DFT results

[optB88-vdW//rev-vdW-DF2] dissociation of adsorbed MoOCl₄ into adsorbed MoOCl₃ and Cl on Cl-precovered Mo(110) (5.3 Cl atoms per nm²), 1.12 nm² cell (remark: the same calculation in rev-vdW-DF2 missed its lab check on clean surfaces' barriers; the layer rearranges into a higher form than its reference, and a lower one may exist): apparent activation barrier, referenced to the gas-phase reactant = -4.12 eV
[r2SCAN+rVV10//rev-vdW-DF2] surface decomposition of SiCl₂* to SiCl* + Cl* on the Si termination of CoSi₂(111) (remark: not checked against measurements): reaction energy at infinite separation of the adsorbed species = -0.22 eV
[HSE06 ΔSCF on r2SCAN+rVV10 geometries] am-InGaZnO₄ with a surface OH concentration of 6.9 per nm², surface In atom (bonded to 5 O, and to Cl of the adsorbate; 1.2 Å below the adsorbate-free surface's top heavy atom) beside intact adsorbed TaCl5, coverage 0.86 per nm² (remark: its lab check passed, but had no case like this; one small patch, and a learned potential made the glass; the surface is metastable, as it has a lower form; its calibration, in a metal, may not carry over; at best metastable, as a reacted form is lower; a bond of the surface opens): In 3d5/2 binding energy (referenced to the vacuum level of the adsorbate-free surface, calibrated to one measured line) = 449.53 eV
[HSE06] corundum (Al₂O₃), O-C pair (Oᵢ–C_{Al}), charge +2, spin 1/2, about C1 symmetry, nucleus: Al with 6 O at 1.82 to 2.00 Å, 1.92 Å from the atom with the most spin (remark: the sign means little, as η is near 1): ²⁷Al quadrupolar coupling constant = -3.44 MHz, EFG asymmetry (Vxx − Vyy)/Vzz = 0.95
[CCSD(T)//ωB97X-D3(BJ)] dissociative electron attachment to gas-phase HfCl₃(NH₂) yielding Cl⁻ and HfCl₂(NH₂) (remark: not checked against measurements): reaction threshold energy from thermochemistry at 0 K = 1.72 eV
[r2SCAN+rVV10] Ru(0001) with a quarter monolayer of atomic oxygen adsorbed at hcp hollows in a (2×2) arrangement, O atom (bonded to Mo, and to 2 Ru of the surface) of intact adsorbed MoO2Cl2, coverage 0.99 per nm² (remark: at best metastable, as a reacted form is lower): oxygen–molybdenum bond length = 1.91 angstrom, O–Ru bond length to the surface = 2.16 angstrom, perpendicular height above the outermost heavy atom of the adsorbate-free substrate = 0.6 angstrom
[transition-state theory on r2SCAN+rVV10] clean Cu(111) surface, reaction Hf(NEtMe)4 → C12H31HfN4* + H* (by C-H scission; Hf(NEtMe)4 = tetrakis(ethylmethylamido)hafnium) at a full inhibitor layer of acetic acid (bound by AcOH → C2H3O2* + ½ H2; 6.7 per nm²), less one molecule per cell,, 1.48 nm² cell, gas at 10 Pa (remark: not checked against measurements; a product has no bond to the surface, and might desorb; an unconfirmed saddle; the inhibitors move aside, over an unknown barrier; with estimated vibrations): log10 of the back-reaction rate constant in s⁻¹ at 250 °C = 7.0
[r2SCAN+rVV10] Y-doped monoclinic HfO₂ (P21/c) with 6.25% of cation sites doped, charge-compensating O vacancies on 1.56% of O sites and uncompensated O vacancies on a further 1.56%, stress-free, one quasi-random Hf30Y2O62 cell: β angle = 99.1 °, volume per cation site = 34.53 Å3
[LAK with a full core hole on r2SCAN geometries] amorphous 4:1:1 indium-gallium-zinc oxide, O atom (neighbours In at 2.06 Å (which has 5 O), In at 2.10 Å (5 O), In at 2.13 Å (5 O); 2.61 Å from the defect) at an O vacancy (charge 0; the missing O was bonded to 2 In and 2 Ga; nearest metals Ga at 1.5 Å, Ga at 1.7 Å, In at 2.3 Å, In at 2.4 Å and Ga at 3.4 Å) (remark: such values missed their lab check; a learned potential made the glass; the structure isn't a minimum in HSE06): chemical shift of the O K absorption edge onset vs. the same atom with the defect absent = -0.22 eV, O K-edge XAS spectral centroid relative to that of the same atom in the absence of the defect = -0.07 eV
[r2SCAN+rVV10] borophosphosilicate glass with three B and two P to 14 Si (modelled as Si28B6P4O75), one N2 molecule, at one cell's bottleneck, in a ring of 4 Si, 1 B, 2 P and 7 O atoms, centred 1.9 Å from the nearest atom of the undisturbed glass, closest contact N to O 2.45 Å (remark: not checked against measurements; the glass is a bond-switching model): ETS − E_gas for permeation (TS: highest point of the easiest path through the glass, gas: free-gas reference state) = 1.41 eV, diffusion barrier (highest point on the lowest-barrier path through the glass, relative to the lowest-energy site) = 1.69 eV, zero-point vibrational energy correction to the permeation barrier height = 0.06 eV
[r2SCAN+rVV10] (010)-oriented freestanding β-Ga₂O₃ (C2/m) film 10 cation layers thick, indexed on a 12.2 × 3.0 × 5.8 Å cell, with 3 × (O replaced by NH) on each face per 69 Å² cell (remark: not checked against measurements): surface stress f along the 5.81 Å cell axis (f > 0 for tension) = -0.44 N/m, surface stress f⊥ (perpendicular to the 5.81 Å cell edge, positive for tension) = 2.80 N/m, abs. shear surface stress (along the 5.81 Å cell axis) = 1.45 N/m
[r2SCAN] amorphous gallium zinc oxide with an atomic Ga:Zn ratio of 1:1, O vacancy holding one H (charge +1) (remark: not checked against measurements; a learned potential made the glass; without the cell's charged background, about 0.2 eV higher per unit of positive charge; with the core hole its sign may differ; some sites include a lasting rearrangement of the glass): initial-state O 1s core-electron binding energy shift (ΔCEBE) from the same atoms in the defect-free host, averaged over O within 4 Å of the defect, mean of 6 sites sampled = 0.09 eV, ΔBE(O 1s) (initial state, with defect minus without for the same atoms, mean over O at r ≤ 4 Å from the defect, min over 6 sites) = -0.01 eV, highest of 6 per-site averages of the initial-state O 1s XPS binding energy shift for oxygen within 4 Å of the defect, with respect to the same atoms in its absence = 0.34 eV